DFT results

[RPBE//r²SCAN+rVV10] GaN(0001) after 5.7 HCl per nm² adsorb on a surface having three Ga–NH2 and one Ga–NH3 per four top-layer Ga atoms, removal of one surface atom as GaCl3(g), periodic surface cell, 1.05 nm² in area (remark: not checked against measurements; a rebuilt layer, which a real surface needn't reach; an upper bound; the polar slab has an unscreened field): E_rem, lowest value among the sites found, any ligands sourced from the surface = 1.12 eV
[r²SCAN ΔSCF] zincblende gallium arsenide, beryllium–silicon complex (Be_Ga–Si_Ga), charge 0, atom: As with 1 Be at 2.34 Å, 1 Si at 2.39 Å and 2 Ga at 2.48 Å, 2.3 Å from the defect (remark: such values missed their lab check; one k-point can split like atoms by about 0.3 eV): ΔEB(As 3d) relative to the perfect crystal = 0.16 eV, initial-state term of ΔEB(As 3d) (defective minus perfect crystal) = 0.12 eV, screening contribution to the As 3d binding-energy shift with respect to the pristine crystal = 0.04 eV
[harmonic transition-state theory on RPBE//rev-vdW-DF2] reaction H2* → 2 H* on Ru/Si-terminated CsCl-type RuSi(110) precovered with 14.4 Si per nm², slab area 0.97 × 10⁻¹⁴ cm² per cell: log10 of the forward rate constant in s⁻¹ at 200 °C = -0.4, log10 of the forward rate constant in s⁻¹ at 300 °C = 1.3, log10 of the forward rate constant in s⁻¹ at 400 °C = 2.6, log10 of the fraction of gas-phase collisions with the surface that lead to reaction at 300 °C = -11.0
[r²SCAN+rVV10//rev-vdW-DF2] SiHCl3 adsorbed on a silicon-terminated CoSi2(111) slab precovered with 5.4 cobalt atoms per nm², slab area 1.12 × 10⁻¹⁴ cm² per cell (remark: the same calculation in rev-vdW-DF2 missed its lab check on clean surfaces; may include the slab's own magnetism; it may split as it lands; it binds differently on the clean surface): adsorption energy difference from the bare surface (positive if weaker) = -0.55 eV
[r²SCAN on HSE06 geometries] beta-gallium oxide, chlorine–zinc complex (Cl_O–Zn_Ga), charge +1, spin 1/2, on the Ga site with 4 O at a mean 1.84 Å and the O site with 3 Ga at a mean 1.91 Å, about C1 symmetry, nucleus: Ga with 6 O at 1.92 to 2.08 Å, 2.01 Å from the atom with the most spin (remark: the isotropic part lacks core polarization; in a test radical the isotropic part was over 25% off the all-electron value): Fermi contact term for ⁶⁹Ga = -50.8 MHz, ⁶⁹Ga anisotropic hyperfine parameter b (A∥ = a + 2b) = 0.00 MHz
[PBEsol on HSE06+D3(BJ) geometries] non-crystalline Al2O3 on (001)-oriented SnO, regular Sn-Al bond with added H (charge +1; 0.3 Å into the SnO from the interface; nearest its centre are Al at 1.3 Å, O at 1.7 Å and H at 1.8 Å) in a stack (remark: atoms' shifts narrowly missed their lab check; one small model of the interface; the passivant doesn't stay bonded at the defect; the named bond stays whole, and another breaks): defect-induced initial-state ΔEB(O 1s) for one atom at a distance of 3.7 Å from the defect center = 0.09 eV, defect-induced initial-state ΔEB(O 1s) for one atom at a distance of 3.8 Å from the defect center = 0.28 eV, defect-induced initial-state ΔEB(Al 2p) for one atom at a distance of 3.9 Å from the defect center = 0.36 eV, defect-induced initial-state ΔEB(Al 2p) for one atom at a distance of 4.1 Å from the defect center = 0.62 eV, defect-induced initial-state ΔEB(O 1s) for one atom at a distance of 4.2 Å from the defect center = 0.19 eV, defect-induced initial-state ΔEB(Sn 3d) for one atom at a distance of 4.3 Å from the defect center = 0.09 eV
[PBEsol ΔSCF on r²SCAN+rVV10 geometries] am-HfO2 with a surface F concentration of 6.7 at./nm², surface Hf atom (bonded to 7 O, and to O of the adsorbate; 4.6 Å below the adsorbate-free surface's top heavy atom) beside reacted HCOOH (split into CHO2 (on Hf) and H (on O)), adsorbed at an areal density of 0.84/nm² (remark: its lab check passed, but had no case like this; one small patch, and a learned potential made the glass; the surface is metastable, as it has a lower form; other products may be lower; less sure for a transition metal in a compound): Hf 4f7/2 binding energy shift relative to the substrate peak = -0.17 eV
[rev-vdW-DF2] Al(CH3)3(ads) → Al(CH3)2(ads) + CH3(ads) on Al3Ta(110) (Al termination, Cl precoverage 8.6 nm⁻²), slab area 1.4 × 10⁻¹⁴ cm² per cell (remark: this method missed its lab check on clean surfaces' barriers; the surface itself rearranges; the layer rearranges into a lower form than its reference; the layer has a lower arrangement that the search missed; counts from the reactant's rearranged layer; the top may be too high, as its layer is in a higher form than the reactant's; may include a further rebuilding of the surface; only an estimate, as no saddle converged): intrinsic activation energy of the surface step, from the adsorbed reactant = 0.83 eV